Simulation summary

## the aqueous oxidation of the Si-Si bond of SiH2(OH)-SiH2CH3 (a cluster model of carbon-doped silicon) by HO2⁻, 3 further explicit waters, etchant at 1 mol/L, multistep oxidation
DLPNO-CCSD(T)/CBS//B3LYP-D4 plus ωB97M-V/SMD solvation results
remark: this method missed its lab check
G(reactant complex) − G(separated reactants) at 25 °C: -8.5 kJ mol⁻¹
G_rel of the 1st TS (forming Si–O bond, 25 °C, zero at separated reactants): 24.1 kJ mol⁻¹
relative Gibbs energy of the intermediate adduct (25 °C, separated reactants taken as zero): 5.0 kJ mol⁻¹
TS2 free energy relative to the sum of the isolated reactants (Si-O forms as Si-Si and O-O break with H transfer, T = 25 °C): 20.5 kJ mol⁻¹
relative free energy of the product complex (PC) at 25 °C, with the sum of the isolated reactants set to zero: -568.5 kJ mol⁻¹

## acid hydrolysis of the Si–N bond in the SiCN cluster model Si(NH2)3-N(CH3)SiH3 by aqueous H3O⁺, with 3 extra explicit water molecules and 1 M etchant, via an associative route
r²SCAN-D4/SMD//B3LYP-D4 results
remark: this method missed its lab check
G(reactant complex) − G(separated reactants) at 25 °C: -29.1 kJ mol⁻¹
G_rel of the 1st TS (forming Si–O bond, 25 °C, zero at separated reactants): -8.6 kJ mol⁻¹
relative free energy ΔG of the adduct IM1 at 25 °C (separated reactants taken as zero): -25.2 kJ mol⁻¹
ΔG of TS2 vs. separated reactants (H transfer, 25 °C): -11.0 kJ mol⁻¹
ΔG(IM2) relative to isolated reactants (adduct, T = 25 °C): -15.2 kJ mol⁻¹
ΔG(separated reactants → TS3) at 25 °C with 2 H transfers in TS3: -13.1 kJ mol⁻¹

## Si–O bond breaking in Si(OH)3-OAl(OH)2(H2O) (a cluster representing aluminum silicate) via H3O⁺-assisted hydrolysis in water, with 3 extra explicit water molecules and 1 M etchant, via an associative route
ωB97M-V/C-PCM//B3LYP-D4 results
remark: this method missed its lab check; includes the metal's uptake of water; the metal may hold too few waters; forms with a further bridge, which can be much lower, were left out
G(reactant complex) − G(separated reactants) at 25 °C: -17.2 kJ mol⁻¹
relative free energy ΔG of the adduct IM1 at 25 °C (separated reactants taken as zero): 47.7 kJ mol⁻¹
ΔG of TS2 vs. separated reactants (H transfer, 25 °C): 61.7 kJ mol⁻¹
ΔG(IM2) relative to isolated reactants (adduct, T = 25 °C): 51.1 kJ mol⁻¹
free energy at 25 °C of the third activated complex (cleavage of the Si-O bond) with the separated reactants taken as zero: 48.5 kJ mol⁻¹
relative free energy of the product complex (PC) at 25 °C, with the sum of the isolated reactants set to zero: 6.3 kJ mol⁻¹

## the aqueous cleavage of the Ga-As bond of Ga(OH)2(H2O)-AsH2 (a cluster model of GaAs) by OH⁻, 1 further explicit water, etchant at 1 mol/L, hydrolysis
ωB97M-V/C-PCM//B3LYP-D4 results
remark: this method missed its lab check; includes the metal's uptake of water; the metal may hold too few waters; with so few waters the separated reactants lie too high, so the etchant seems too reactive
G(reactant complex) − G(separated reactants) at 25 °C: -98.8 kJ mol⁻¹
relative Gibbs free energy of TS1 (Ga-O bond making, Ga-As bond breaking, 25 °C, separated reactants = 0): -12.3 kJ mol⁻¹
Gibbs energy of the intermediate relative to the separated reactants (with the bond broken and no new group other than water on the metal, 25 °C): -28.6 kJ/mol
relative free energy of the product complex (PC) at 25 °C, with the sum of the isolated reactants set to zero: -79.9 kJ mol⁻¹

## Si–O bond-breaking reaction of water with Si(OH)2F-OSi(OH)3 (a cluster mimicking SiO2) promoted by H2PO4⁻(aq), with 3 extra explicit water molecules and 1 M etchant, via an associative route
PBE0-D3(BJ)/SMD//B3LYP-D4 results
remark: this method missed its lab check
G(reactant complex) − G(separated reactants) at 25 °C: -29.1 kJ mol⁻¹
G_rel of the 1st TS (forming Si–O bond, 25 °C, zero at separated reactants): 20.1 kJ mol⁻¹
relative free energy ΔG of the adduct IM1 at 25 °C (separated reactants taken as zero): 9.5 kJ mol⁻¹
ΔG(IM2) relative to isolated reactants (adduct, T = 25 °C): 19.3 kJ mol⁻¹
ΔG(TS3, H transfer) vs. separated reactants at 25 °C: 35.9 kJ mol⁻¹
Gibbs energy ΔG at 25 °C of the third intermediate (an adduct) referenced to infinitely separated reactants: 33.4 kJ mol⁻¹

## the aqueous cleavage of the Ga-O bond of Ga(OH)F(H2O)-OGa(OH)2(H2O) (a cluster model of Ga2O3) by HF, 3 further explicit waters, etchant at 1 mol/L, a path on which the metal first binds the new group
LC-ωPBE-D3(BJ)/SMD//B3LYP-D4 results
remark: this method missed its lab check; includes the metal's uptake of water; the metal may hold too few waters; forms with a further bridge, which can be much lower, were left out
G(reactant complex) − G(separated reactants) at 25 °C: 0.4 kJ mol⁻¹
free energy of activation from the separated reactants to the first transition state at 25 °C (Ga–F bond formation with 2 hydrogen transfers): 19.7 kJ mol⁻¹
Gibbs free energy of the intermediate (bond intact, new non-water ligand on the metal) relative to the separated reactants at 25 °C: -30.6 kJ mol⁻¹
Gibbs energy at 25 °C of the second transition state, where the gallium–oxygen bond breaks, referenced to infinitely separated reactants: 7.2 kJ mol⁻¹
relative free energy of the product complex (PC) at 25 °C, with the sum of the isolated reactants set to zero: -13.0 kJ mol⁻¹

## cleavage of the Si–H bond in SiH(SiH3)2-H (Si cluster model) by aqueous OH⁻, no further explicit waters, etchant at 1 mol/L, associative path
ωB97M-V/C-PCM//B3LYP-D4 results
remark: this method missed its lab check; with so few waters the separated reactants lie too high, so the etchant seems too reactive
G(reactant complex) − G(separated reactants) at 25 °C: 22.1 kJ mol⁻¹
G_rel of the 1st TS (forming Si–O bond, 25 °C, zero at separated reactants): 21.6 kJ mol⁻¹
relative Gibbs energy of the intermediate adduct (25 °C, separated reactants taken as zero): -51.2 kJ mol⁻¹
Gibbs free energy ΔG at 25 °C of the second transition state, in which the Si–H bond breaks and hydrogen is transferred, referenced to infinitely separated reactants: -12.6 kJ mol⁻¹
relative free energy of the product complex (PC) at 25 °C, with the sum of the isolated reactants set to zero: -96.7 kJ mol⁻¹

## aqueous-phase scission of the silicon–germanium bond in SiH2F-GeH3 (a molecular model for SiGe) by the F⁻ ion, with 3 extra explicit water molecules and 1 M etchant, via an associative route
ωB97M-V/SMD//B3LYP-D4 results
remark: this method missed its lab check
G(reactant complex) − G(separated reactants) at 25 °C: 39.4 kJ mol⁻¹
relative free energy ΔG of the adduct IM1 at 25 °C (separated reactants taken as zero): -1.9 kJ mol⁻¹
ΔG(IM2) relative to isolated reactants (adduct, T = 25 °C): 41.2 kJ mol⁻¹
free energy at 25 °C of the third activated complex (cleavage of the Si-Ge bond) with the separated reactants taken as zero: 45.4 kJ mol⁻¹
free-energy change for forming the third intermediate (cleaved bond, new group at the reaction centre) from the separated reactants at 25 °C: 21.0 kJ mol⁻¹
ΔG(TS4) vs. separated reactants (H transfer, 25 °C): 27.5 kJ mol⁻¹

## Si–H bond-breaking reaction of Si(GeH3)(OH)2–H, a cluster model for SiGe, with HF2⁻(aq), with 3 extra explicit water molecules and 1 M etchant, via an associative route
r²SCAN-D4/SMD//B3LYP-D4 results
remark: this method missed its lab check
G(reactant complex) − G(separated reactants) at 25 °C: 3.6 kJ mol⁻¹
free energy of activation from the separated reactants to the first transition state at 25 °C (Si–F bond formation with 2 hydrogen transfers): 43.6 kJ mol⁻¹
relative Gibbs energy of the intermediate adduct (25 °C, separated reactants taken as zero): 20.1 kJ mol⁻¹
Gibbs free energy ΔG at 25 °C of the second transition state, in which the Si–H bond breaks and hydrogen is transferred, referenced to infinitely separated reactants: 35.1 kJ mol⁻¹
relative free energy of the product complex (PC) at 25 °C, with the sum of the isolated reactants set to zero: -96.1 kJ mol⁻¹

## the aqueous cleavage of the Si-O bond of SiF3-OSi(OH)F2 (a cluster model of SiO2) by H3PO4, 3 further explicit waters, etchant at 1 mol/L, associative path
LC-ωPBE-D3(BJ)/SMD//B3LYP-D4 results
remark: this method missed its lab check
G(reactant complex) − G(separated reactants) at 25 °C: 4.3 kJ mol⁻¹
relative free energy ΔG of the adduct IM1 at 25 °C (separated reactants taken as zero): -14.6 kJ mol⁻¹
Gibbs free energy of TS2 (Si–O bond formation) relative to the separated reactants at 25 °C: 11.4 kJ mol⁻¹
ΔG(IM2) relative to isolated reactants (adduct, T = 25 °C): 7.5 kJ mol⁻¹
ΔG‡ for Si-O cleavage with H transfer via TS3 measured from the separated reactants at 25 °C: 35.2 kJ mol⁻¹
relative free energy of the product complex (PC) at 25 °C, with the sum of the isolated reactants set to zero: 19.7 kJ mol⁻¹

## attack of aqueous HF2⁻, accompanied by NH4⁺, that breaks the Ge–Ge bond of the Ge cluster model GeH2(GeH3)-GeH3, reactants plus 3 explicit H2O, preformed etchant complex conc. 1 M, direct non-adduct route
r²SCAN-D4/SMD//B3LYP-D4 results
remark: this method missed its lab check
G(reactant complex) − G(separated reactants) at 25 °C: 26.4 kJ mol⁻¹
Gibbs energy of the first intermediate relative to the separated reactants (with the bond broken and a new group on the center, 25 °C): 148.4 kJ/mol
ΔG(IM2) relative to isolated reactants (bond cleaved, new group on central atom, T = 25 °C): 146.4 kJ mol⁻¹
relative free energy of the product complex (PC) at 25 °C, with the sum of the isolated reactants set to zero: 39.5 kJ mol⁻¹

## aqueous-phase Si–O bond scission in the SiO2 model cluster Si(OSiH3)2F-OSiH3 by H2O with the assistance of ethylenediamine (EDA), with 3 extra explicit water molecules and 1 M etchant, via an associative route
r²SCAN-D4/SMD//B3LYP-D4 results
remark: this method missed its lab check
G(reactant complex) − G(separated reactants) at 25 °C: 34.2 kJ mol⁻¹
G(TS1) − G(separated reactants) for Si–O bond formation with H transfer at 25 °C: 41.3 kJ mol⁻¹
relative free energy ΔG of the adduct IM1 at 25 °C (separated reactants taken as zero): -11.0 kJ mol⁻¹
ΔG(IM2) relative to isolated reactants (adduct, T = 25 °C): 6.4 kJ mol⁻¹
free energy at 25 °C of the third activated complex (cleavage of the Si-O bond) with the separated reactants taken as zero: 24.0 kJ mol⁻¹
relative free energy of the product complex (PC) at 25 °C, with the sum of the isolated reactants set to zero: -2.1 kJ mol⁻¹